DFT results

* ordered Hf$_{0.5}$Zr$_{0.5}$AuGe$_{2}$ (No. 99), Al$_\text{Ge}$ center (next to 4 Au and 4 Hf), on 1 of 16 sublattice sites: rev-vdW-DF2 density of states within about 0.4 eV of the Fermi level 0.430 states/eV per atom